| Crystal | Symmetry | Functional | Result |
|---|---|---|---|
| K2MgCdAs2 | P-4m2 | r2SCAN+rVV10 | nearest neighbours (Cd–As) 2.75 Å; nearest neighbours (Mg–As) 2.75 Å; nearest neighbours (K–As) 3.42 Å |
| La2(HPO3)3·2H2O | P-1 | r²SCAN | nearest neighbours (H–O) 0.96 Å; nearest neighbours (H–P) 1.40 Å; nearest neighbours (P–O) 1.51 Å; nearest neighbours (La–O) 2.40 Å |
| LaY2Ru | Pnma | r²SCAN | nearest neighbours (La–Ru) 2.50 Å; nearest neighbours (Y–Ru) 2.92 Å |
| Rb3CrS3 | P-1 | r2SCAN+rVV10 | nearest neighbours (Cr–S) 2.25 Å; nearest neighbours (Rb–S) 3.18 Å |
| Mg2Ag2Au5 | P-1 | r²SCAN | nearest neighbours (Mg–Au) 2.80 Å; nearest neighbours (Au–Au) 2.83 Å; nearest neighbours (Ag–Ag) 2.84 Å |
| Tl2AcNpSe4 | P2/m | r2SCAN+rVV10 | nearest neighbours (Np–Se) 2.96 Å; nearest neighbours (Ac–Se) 3.08 Å; nearest neighbours (Tl–Se) 3.29 Å |
| Ti4Ni15Al | P4/mmm | r²SCAN | nearest neighbours (Ni–Al) 2.49 Å; nearest neighbours (Ni–Ni) 2.49 Å; nearest neighbours (Ti–Ni) 2.49 Å |
| Sr4LaSe5 | I4/mmm | r2SCAN+rVV10 | nearest neighbours (La–Se) 3.07 Å; nearest neighbours (Sr–Se) 3.09 Å |